[r2SCAN+rVV10] GaP(111)B on a hexagonal ZnS(0001)A [4H polytype] substrate: separation work = 2.61 J m⁻², smallest cross-interface atomic separation = 2.34 Å, interface dipole = -0.56 eV
[DFT (r2SCAN)] amorphous SiO2/largely crystalline HfO2 stack with an Y–Eu oxide layer, 75% Y and 25% Eu (remark: a learned potential made the glass): threshold voltage shift = -0.601 V, added stack thickness Δt = 2.602 Å, excess energy per cation over the crystalline oxide = -0.072 eV
[r2SCAN+rVV10] AlWO4(20-1) on a CdSnP2(101) substrate: separation work = 0.55 J m⁻², smallest cross-interface atomic separation = 1.74 Å, interface dipole = 0.49 eV
[r2SCAN+rVV10] W(110) on top of La2SiO5(−101): metal–substrate distance = 1.82 Å
[HSE06+SOC] Al0.75Ga0.25P/AlP on GaAs(001): band offset CBM(AlP) − CBM(Al0.75Ga0.25P) = -0.122 eV, band offset VBM(Al0.75Ga0.25P) − VBM(AlP) = 0.160 eV, calculated bandgap of Al0.75Ga0.25P = 1.848 eV, calculated bandgap of AlP = 1.886 eV
[DFT (r2SCAN)] Dy/ZnTe(110) stack: interfacial energy per unit area (γ_int) = -2.17 J m⁻²
[DFT (r2SCAN)] crystalline Ti3WN4/amorphous Al2O3 (remark: a learned potential made the glass; this method failed its lab check): effective workfunction Φ_eff = 3.446 eV
[DFT (r2SCAN)] InAs channel with an amorphous Al2Hf2O7 dielectric (remark: a learned potential made the glass; this method failed its lab check): gate dielectric density = 6.537 g/cm³, insulator ε∞ = 3.517
[r2SCAN with HSE06 band edges] CoAl/InP(110) stack (remark: this method failed a lab check: a barrier's change between two contacts on one III–V crystal; this method failed a lab check: a barrier's change between two nitrides or other such compounds on Si or Ge): Schottky barrier height for electrons = 0.32 eV, Schottky barrier height for holes = 1.02 eV
[a dielectric-dependent hybrid+SOC] Pb0.5Sr0.5SnO3/Ba0.5Sr0.5Hf0.75Ti0.25O3 heterojunction, (001) orientation, at the in-plane lattice constant of Ba0.5Sr0.5Hf0.75Ti0.25O3 (remark: this method failed a lab check: barrier for electrons): band offset CBM(Ba0.5Sr0.5Hf0.75Ti0.25O3) − CBM(Sr0.5Pb0.5SnO3) = 0.755 eV
[r2SCAN+rVV10] P4/mmm TiAl(101) on C2/c YNbO4(22-1): smallest cross-interface atomic separation = 1.87 Å, interface dipole = 0.43 eV
[r2SCAN+rVV10] Cmcm YGe(010) on Fm-3m Xe(110): smallest cross-interface atomic separation = 3.41 Å, interface dipole = 0.83 eV